First-principles data

## reaction Mo(PhEt)2* + O* → Mo(PhEt)* + cyclo[C(CH2CH3)(O)CHCHCHCHCH]* on Mo(321), PhEt: ethylbenzene
rev-vdW-DF2 results
remark: this method puts whole depositions too far uphill
ΔE of reaction with adsorbates at infinite separation: 1.06 eV